First-principles data

With LDA, we obtain for a rock-salt MgO supercell with 4 of its 16 Mg atoms replaced by Zn (one quasi-random cell, stress-free, space group Fmm2, pseudocubic axes a ≤ b ≤ c) (remark: not checked against measurements; includes local shifts around the defects) an average polar shift of Mg in the a direction of 0.000 Å, an average Mg polar off-centering along b of 0.000 Å, a mean polar displacement Δ_Mg along c of 0.000 Å and an ionic contribution to the polarization based on formal charges of 0.1 μC/cm².